Calculated properties

clean (110) surface of tungsten, reaction Ru(tmm)(CO)3 → C7H5O3Ru* + H* (by C-H scission; Ru(tmm)(CO)3 = tricarbonyl(trimethylenemethane)ruthenium) at a full inhibitor layer of pyridine (bound by pyridine → C5H4N* + ½ H2; 4.7 per nm²), 1.48 nm² surface unit cell
functional: optB88-vdW//r²SCAN+rVV10
remark: not checked against measurements; the inhibitors move aside, over an unknown barrier
energy change of reaction from isolated reactants to adsorbed products: 1.38 eV

the reaction OC(O)CC(O)CFO* → OC(O)CC(O)CO* + F* on Cu(111)
functional: optB88-vdW//rev-vdW-DF2
remark: not checked against measurements
ΔE of reaction with adsorbates at infinite separation: 0.53 eV

the reaction CH2C* → CH2* + C* on Si-terminated PtSi(011) (axes b < a < c)
functional: r²SCAN+rVV10//rev-vdW-DF2
remark: not checked against measurements; the surface itself rearranges
ΔE of reaction with adsorbates at infinite separation: 1.18 eV

reaction CHNC* + O* → CNC* + OH* on the Co(0001) surface
functional: optB88-vdW//rev-vdW-DF2
remark: not checked against measurements
ΔE of reaction with adsorbates at infinite separation: 0.41 eV

H-transfer step from adsorbed Mo(CH2CHCHCH2)2 to the Mo(110) surface, Mo(CH2CHCHCH2)2* → Mo(CH2CHCHCH2)(CH2CHCHCH)* + H*
functional: optB88-vdW//rev-vdW-DF2
remark: this method puts whole depositions too far uphill
ΔE of reaction with adsorbates at infinite separation: -0.37 eV

elementary step CH4* → CH3* + H* on β-Mo2N(001) (Mo/N termination)
functional: rev-vdW-DF2
remark: not checked against measurements
ΔE of reaction with adsorbates at infinite separation: -0.08 eV

C5H6(a) → C5H5(a) + H(a) on Al3Sc(111) (Al/Sc-terminated)
functional: rev-vdW-DF2
remark: not checked against measurements
ΔE of reaction with adsorbates at infinite separation: -0.85 eV

conversion of surface-bound Me-amd and HCOOH into surface-bound HMe-amd and HCOO on ruthenium (10-15), HMe-amd: N,N'-dimethylacetamidine, Me-amd: N,N'-dimethylacetamidinate
functional: RPBE//rev-vdW-DF2
remark: not checked against measurements
ΔE of reaction with adsorbates at infinite separation: -0.72 eV

loss of one N atom from adsorbed CCN to the Al/Co-terminated CoAl(110) surface, leaving C2* and N*
functional: r²SCAN+rVV10//rev-vdW-DF2
remark: not checked against measurements; the program warned about an electronic state; the slab's lower magnetic state isn't used
ΔE of reaction with adsorbates at infinite separation: -0.52 eV

the reaction HCO* → CO* + H* on N/Ti-terminated TiN(100)
functional: RPBE//rev-vdW-DF2
remark: not checked against measurements
ΔE of reaction with adsorbates at infinite separation: 0.03 eV

amorphous TiO2 with 4.1 OH per nm², reaction [C4H9O3P]H* + MoCl5 → [C4H9O3P]MoCl4* + HCl at a full inhibitor layer of butylphosphonic acid (bound by BuPO3H2 + OH* → PC4H10O3* + H2O; 3.4 per nm²), 1.46 nm² cell
functional: HSE06-D3(BJ)//r²SCAN+rVV10
remark: not checked against measurements; one patch of a glass that a learned potential made
reaction energy to the fully separated products, referenced to the separated reactants: 0.19 eV

surface reaction MoBr4* + SiCl3* ⟶ MoBr3* + SiBrCl3* on the Si-terminated tetragonal MoSi2(112) slab
functional: r²SCAN+rVV10//rev-vdW-DF2
remark: this method puts whole depositions too far uphill
ΔE of reaction with adsorbates at infinite separation: -0.44 eV

wurtzite CoO(0001) with 5.7 bridging OH per nm² (a model of native cobalt oxide), reaction O-H* + Ru(tmm)(CO)3 → O-Ru(CO)3(tmm·H)* (Ru(tmm)(CO)3 = tricarbonyl(trimethylenemethane)ruthenium) at a full inhibitor layer of acetylacetone (enol) (bound by Hacac + OH* → C5H7O2* + H2O; 2.8 per nm²), less one molecule per cell,, 1.40 nm² surface unit cell
functional: r²SCAN+rVV10
remark: not checked against measurements; other bonds change too
energy change of reaction from isolated reactants to adsorbed products: -0.62 eV

decomposition of surface-bound W(CO)6 to surface-bound W(CO)5 and CO on silicon-terminated tetragonal WSi2(112)
functional: RPBE//rev-vdW-DF2
remark: this method puts whole depositions too far uphill
ΔE of reaction with adsorbates at infinite separation: -0.07 eV

the reaction CH2CH* → CH2C* + H* on Ni(111)
functional: rev-vdW-DF2
remark: not checked against measurements
ΔE of reaction with adsorbates at infinite separation: -0.34 eV

conversion of adsorbed TiI4 and adsorbed AlI2 into adsorbed AlI3 and adsorbed TiI3 on Al-terminated Al3Ti(110)
functional: rev-vdW-DF2
remark: this method puts whole depositions too far uphill
ΔE of reaction with adsorbates at infinite separation: -0.07 eV

otherwise clean Ge(001)-(2×1) surface, reaction GeH2* → Ge* + H2(g) (elimination from an adsorbed fragment; the group's H leaves with one of its own H atoms) bridging the two atoms of one dimer (Ge and Ge), surface cell area 2.56 nm²
functional: HSE06-D3(BJ)//r²SCAN+rVV10
remark: not checked against measurements; the surface rearranged as it relaxed
reaction energy to the separated products: 0.62 eV
ΔE_rxn (adsorbed products, before desorption): 0.54 eV
product desorption energy: 0.08 eV

clean SrO-terminated (001) surface of tetragonal SrTiO3, etch step Br2(g) → Br (on 1 O and 2 Sr) + Br (on 2 Sr) (Br2 breaking its Br-Br bond), surface unit cell of 1.21 nm²
functional: r²SCAN+rVV10
remark: not checked against measurements
ΔE_rxn (separated reactants → product): -1.89 eV

Si(100)-(2×1):Cl with one Cl per dimer atom, reaction SnCl4 → SnCl3* + Cl* (opening one of the surface's Si-Si bonds), 1.18 nm² surface unit cell
functional: HSE06-D3(BJ)//r²SCAN+rVV10
remark: not checked against measurements
energy change of reaction from isolated reactants to adsorbed products: 1.17 eV

Si3N4 glass, reaction Si-N + H2 → Si-H + H-N of one molecule with one Si-N bond, attack at the Si of one SiN4 unit, 1.74 Å bond taken as typical, leaving N shared by 3 Si at 109° and 130° to this bond
functional: rev-vdW-DF2 on r²SCAN+rVV10 geometries
remark: the same calculation in r2SCAN+rVV10 missed its lab check on reaction energies; a learned potential made the glass; the attacked bond doesn't fully break
energy of reaction from the separated gas molecule and glass, negative when energetically favored: 1.46 eV

amorphous Al2O3 film surface with an areal OH density of 7.2/nm², reaction O-H* + Ru(EtCp)2 → O-Ru(EtCp)* + EtCpH (Ru(EtCp)2 = bis(ethylcyclopentadienyl)ruthenium) at a full inhibitor layer of ethanol (bound by EtOH + OH* → C2H5O* + H2O; 5.4 per nm²), 1.11 nm² surface unit cell
functional: ωB97M-V//r²SCAN+rVV10
remark: not checked against measurements; one patch of a glass that a learned potential made; the slab has a lower form
reaction energy to the fully separated products, referenced to the separated reactants: 2.66 eV

reaction AlCpI2* → AlI2* + (Cp)* on Al/Ir-terminated IrAl(110)
functional: r²SCAN+rVV10//rev-vdW-DF2
remark: this method puts whole depositions too far uphill
ΔE of reaction with adsorbates at infinite separation: 0.43 eV

amorphous AlN, reaction Al-N + HBr → Al-Br + H-N of one molecule with one Al-N bond, at one 2.06 Å bond picked as typical, with the attacked Al bonded to 4 N, and the leaving N to 5 Al at angles of 90°, 96°, 110° and 154° to the bond
functional: rev-vdW-DF2 on r²SCAN+rVV10 geometries
remark: the same calculation in r2SCAN+rVV10 missed its lab check on reaction energies; a learned potential made the glass; other bonds change too; the search is unsure in glasses with a metal; the molecule falls apart with no barrier; the attacked bond doesn't fully break; includes a lasting rearrangement of the glass
energy of reaction from the separated gas molecule and glass, negative when energetically favored: 3.49 eV

amorphous SiOₓ with x = 1.75 (modelled as Si40O70), reaction Si-Si + HF → Si-F + H-Si of one molecule with one Si-Si bond, at one 2.32 Å bond picked as typical, with the attacked Si bonded to 3 O and 1 Si, and the leaving Si to 2 O and 2 Si at angles of 106°, 106° and 117° to the bond
functional: r²SCAN on r²SCAN+rVV10 geometries
remark: the same calculation in r2SCAN+rVV10 missed its lab check on reaction energies; the glass is a bond-switching model
energy of reaction from the separated gas molecule and glass, negative when energetically favored: -0.59 eV